Computed values

*CH₂CHCH₂O → *CH₂CHCHO + *H over Cu(111)
functional: harmonic transition-state theory on optB88-vdW//rev-vdW-DF2
remark: the same calculation in rev-vdW-DF2 missed its lab check on barriers
log10 of the forward rate constant in s⁻¹ (200 °C): 4.2
log10 of the forward rate constant in s⁻¹ (300 °C): 5.8
log10 of the forward rate constant in s⁻¹ (400 °C): 6.9
log10 of the backward rate constant in s⁻¹ (300 °C, per site at unit coverages): 7.0

N₂H₄* + O* → NH₂NH* + OH* on Ru(101̄5)
functional: harmonic transition-state theory on r2SCAN+rVV10//rev-vdW-DF2
remark: the same calculation in rev-vdW-DF2 missed its lab check on barriers; the barrier may be too low, as DFT didn't follow the whole path
log10 of the forward rate constant in s⁻¹ (200 °C, per site at unit coverages): 5.5
log10 of the forward rate constant in s⁻¹ (300 °C, per site at unit coverages): 6.7
log10 of the forward rate constant in s⁻¹ (400 °C, per site at unit coverages): 7.5
log10 of the backward rate constant in s⁻¹ (300 °C, per site at unit coverages): 5.1

the reaction CH2CC* → CH2* + C2* on Mo(111)
functional: harmonic transition-state theory on rev-vdW-DF2
remark: this method missed its lab check on barriers
log10 of the forward rate constant in s⁻¹ (200 °C): 4.7
log10 of the forward rate constant in s⁻¹ (300 °C): 6.2
log10 of the forward rate constant in s⁻¹ (400 °C): 7.2
log10 of the backward rate constant in s⁻¹ (300 °C, per site at unit coverages): 4.6

reaction hfac* → CF3CCHC(CF3)O* + O* on Al-terminated θ-CuAl2(001), hfac: hexafluoroacetylacetonate
functional: harmonic transition-state theory on optB88-vdW//rev-vdW-DF2
remark: the same calculation in rev-vdW-DF2 missed its lab check on barriers; the surface itself rearranges
log10 of the forward rate constant in s⁻¹ (200 °C): 11.3
log10 of the forward rate constant in s⁻¹ (300 °C): 11.6
log10 of the forward rate constant in s⁻¹ (400 °C): 11.9
log10 of the backward rate constant in s⁻¹ (300 °C, per site at unit coverages): -0.5

SiH₄(a) → SiH₃(a) + H(a) on the Rh(111) surface with a preadsorbed silicon density of 9.9 atoms/nm², simulation cell of 1.01 nm² in the surface plane
functional: harmonic transition-state theory on optB88-vdW//rev-vdW-DF2
remark: the same calculation in rev-vdW-DF2 missed its lab check on clean surfaces' barriers
log10 of the forward rate constant in s⁻¹ (200 °C): 7.8
log10 of the forward rate constant in s⁻¹ (300 °C): 8.4
log10 of the forward rate constant in s⁻¹ (400 °C): 8.9
log10 of the backward rate constant in s⁻¹ (300 °C, per site at unit coverages): 1.6
log10 of the reaction probability per collision from the gas (300 °C): -2.9

CH₃C(C)NCCH(a) → CH₃C(C)NC(a) + CH(a), CoSi(100), Co/Si termination
functional: harmonic transition-state theory on optB88-vdW//rev-vdW-DF2
remark: the same calculation in rev-vdW-DF2 missed its lab check on barriers
log10 of the forward rate constant in s⁻¹ (200 °C): 0.0
log10 of the forward rate constant in s⁻¹ (300 °C): 2.4
log10 of the forward rate constant in s⁻¹ (400 °C): 4.0
log10 of the backward rate constant in s⁻¹ (300 °C, per site at unit coverages): 3.5

the reaction Ti(NH3)CpCl2* → TiCpCl2* + NH3* on N/Ti-terminated TiN(100)
functional: harmonic transition-state theory on rev-vdW-DF2
remark: this method missed its lab check on barriers
log10 of the forward rate constant in s⁻¹ (200 °C): 12.5
log10 of the forward rate constant in s⁻¹ (300 °C): 12.6
log10 of the forward rate constant in s⁻¹ (400 °C): 12.6
log10 of the backward rate constant in s⁻¹ (300 °C, per site at unit coverages): 4.1

Al(N(CH₃)₂)3 + IrF₆ → Al(N(CH₃)₂)3F + IrF₅ (all species adsorbed, IrAl(110), Al/Ir termination)
functional: harmonic transition-state theory on RPBE//rev-vdW-DF2
remark: the surface itself rearranges; only an estimate, as no saddle converged
log10 of the forward rate constant in s⁻¹ (200 °C, per site at unit coverages): 13.0
log10 of the forward rate constant in s⁻¹ (300 °C, per site at unit coverages): 12.9
log10 of the forward rate constant in s⁻¹ (400 °C, per site at unit coverages): 12.7

the reaction AlH(CH3)I* → Al(CH3)I* + H* on Al-terminated γ-TiAl(110)
functional: harmonic transition-state theory on rev-vdW-DF2
remark: this method missed its lab check on barriers; the saddle has no imaginary mode on a rigid slab; the saddle is mainly another motion than the bond's breaking
log10 of the forward rate constant in s⁻¹ (200 °C): 12.6
log10 of the forward rate constant in s⁻¹ (300 °C): 12.6
log10 of the forward rate constant in s⁻¹ (400 °C): 12.6
log10 of the backward rate constant in s⁻¹ (300 °C, per site at unit coverages): 8.0
log10 of the reaction probability per collision from the gas (300 °C): 0.0

loss of one H atom from adsorbed CHNH₂ to the Si/Ti-terminated Ti₅Si₃(0001) surface, leaving CNH₂* and H*
functional: harmonic transition-state theory on RPBE//rev-vdW-DF2
remark: the program warned about an electronic state; its magnetic state may differ from rev-vdW-DF2's
log10 of the forward rate constant in s⁻¹ (200 °C): 5.9
log10 of the forward rate constant in s⁻¹ (300 °C): 7.2
log10 of the forward rate constant in s⁻¹ (400 °C): 8.1

the reaction SiF4* → SiF3* + F* on Si-terminated tetragonal MoSi2(112)
functional: harmonic transition-state theory on rev-vdW-DF2
remark: this method missed its lab check on barriers; DFT didn't follow the whole path
log10 of the forward rate constant in s⁻¹ (200 °C): 3.0
log10 of the forward rate constant in s⁻¹ (300 °C): 4.5
log10 of the forward rate constant in s⁻¹ (400 °C): 5.5
log10 of the backward rate constant in s⁻¹ (300 °C, per site at unit coverages): -3.6
log10 of the reaction probability per collision from the gas (300 °C): -8.7

splitting of surface-bound Si₂Cl₆ into 2 surface-bound SiCl₃ fragments on silicon-terminated NbSi₂(101̄2)
functional: harmonic transition-state theory on optB88-vdW//rev-vdW-DF2
remark: the same calculation in rev-vdW-DF2 missed its lab check on barriers; the path may rise further; only an estimate, as no saddle converged
log10 of the forward rate constant in s⁻¹ (200 °C): 8.4
log10 of the forward rate constant in s⁻¹ (300 °C): 9.0
log10 of the forward rate constant in s⁻¹ (400 °C): 9.5
log10 of the backward rate constant in s⁻¹ (300 °C, per site at unit coverages): -1.3
log10 of the reaction probability per collision from the gas (300 °C): -2.6

reaction Ir(EtCp)(chd)* → Ir(EtCp)* + chd* on Ir(211), chd: 1,3-cyclohexadiene
functional: harmonic transition-state theory on r2SCAN+rVV10//rev-vdW-DF2
remark: the same calculation in rev-vdW-DF2 missed its lab check on barriers; no saddle was found on the path
log10 of the forward rate constant in s⁻¹ (200 °C): 5.7
log10 of the forward rate constant in s⁻¹ (300 °C): 7.2
log10 of the forward rate constant in s⁻¹ (400 °C): 8.3
log10 of the backward rate constant in s⁻¹ (300 °C, per site at unit coverages): -7.2
log10 of the reaction probability per collision from the gas (300 °C): 0.0

Ta(NH)* + HBr* formation from Ta(HBr)(NH)* on the (101̄1) plane of ε-TaN with a terminating N layer
functional: harmonic transition-state theory on rev-vdW-DF2
remark: this method missed its lab check on barriers
log10 of the forward rate constant in s⁻¹ (200 °C): 10.9
log10 of the forward rate constant in s⁻¹ (300 °C): 11.2
log10 of the forward rate constant in s⁻¹ (400 °C): 11.4
log10 of the backward rate constant in s⁻¹ (300 °C, per site at unit coverages): 9.4

reaction TiCl4* + H* → TiCl3* + HCl* on Si/Ti-terminated C54-TiSi2(131) (axes a < b < c)
functional: harmonic transition-state theory on optB88-vdW//rev-vdW-DF2
remark: the same calculation in rev-vdW-DF2 missed its lab check on barriers; only an estimate, as no saddle converged; a reactant or product has no intact minimum
log10 of the forward rate constant in s⁻¹ (200 °C, per site at unit coverages): 1.8
log10 of the forward rate constant in s⁻¹ (300 °C, per site at unit coverages): 3.9
log10 of the forward rate constant in s⁻¹ (400 °C, per site at unit coverages): 5.3

surface reaction Ni(CH₃N(CH₃)CH₂C(CH₃)O)(ads) → Ni(ads) + CH₃N(CH₃)CH₂C(CH₃)O(ads) on NiAl(110), Al/Ni-terminated
functional: harmonic transition-state theory on optB88-vdW//rev-vdW-DF2
remark: the same calculation in rev-vdW-DF2 missed its lab check on barriers
log10 of the forward rate constant in s⁻¹ (200 °C): 1.2
log10 of the forward rate constant in s⁻¹ (300 °C): 2.9
log10 of the forward rate constant in s⁻¹ (400 °C): 4.2
log10 of the backward rate constant in s⁻¹ (300 °C, per site at unit coverages): 6.8

splitting of chemisorbed AlI₃ into adsorbed AlI₂ and an iodine adatom on Al-terminated Al₃Ta(110)
functional: harmonic transition-state theory on optB88-vdW//rev-vdW-DF2
remark: the same calculation in rev-vdW-DF2 missed its lab check on barriers
log10 of the forward rate constant in s⁻¹ (200 °C): 9.3
log10 of the forward rate constant in s⁻¹ (300 °C): 9.8
log10 of the forward rate constant in s⁻¹ (400 °C): 10.2
log10 of the backward rate constant in s⁻¹ (300 °C, per site at unit coverages): 11.7
log10 of the reaction probability per collision from the gas (300 °C): 0.0

the reaction HCl* + O* → OH* + Cl* on Al-terminated RuAl(100)
functional: harmonic transition-state theory on optB88-vdW//rev-vdW-DF2
remark: the same calculation in rev-vdW-DF2 missed its lab check on barriers
log10 of the forward rate constant in s⁻¹ (200 °C, per site at unit coverages): 11.9
log10 of the forward rate constant in s⁻¹ (300 °C, per site at unit coverages): 12.1
log10 of the forward rate constant in s⁻¹ (400 °C, per site at unit coverages): 12.3
log10 of the backward rate constant in s⁻¹ (300 °C, per site at unit coverages): -2.7

C6* (chain) → CCCC* + C2* on Si-terminated CoSi₂(111), chain-C6: a chain of bare carbon atoms
functional: harmonic transition-state theory on r2SCAN+rVV10//rev-vdW-DF2
remark: the same calculation in rev-vdW-DF2 missed its lab check on barriers; the surface itself rearranges
log10 of the forward rate constant in s⁻¹ (200 °C): 0.9
log10 of the forward rate constant in s⁻¹ (300 °C): 3.2
log10 of the forward rate constant in s⁻¹ (400 °C): 4.8
log10 of the backward rate constant in s⁻¹ (300 °C, per site at unit coverages): 4.5

elementary step MoI₄(ads) + Si(ads) → MoI₃(ads) + SiI(ads) on the Si-terminated (110) surface of Mo₃Si
functional: harmonic transition-state theory on RPBE//rev-vdW-DF2
remark: only an estimate, as no saddle converged
log10 of the forward rate constant in s⁻¹ (200 °C, per site at unit coverages): 7.9
log10 of the forward rate constant in s⁻¹ (300 °C, per site at unit coverages): 8.7
log10 of the forward rate constant in s⁻¹ (400 °C, per site at unit coverages): 9.3
log10 of the backward rate constant in s⁻¹ (300 °C, per site at unit coverages): 2.7